[r2SCAN + Boltzmann transport] LuCu2 (Imma) (remark: this method missed its lab check): phonon-limited electrical resistivity along a at 295 K = 12.9 micro-ohm cm, electrical resistivity due to phonon scattering at 295 K, current along b = 21.1 micro-ohm cm, c-axis phonon-limited resistivity at 295 K = 26.2 micro-ohm cm, phonon-limited electrical resistivity at 295 K, averaged over directions = 18.4 micro-ohm cm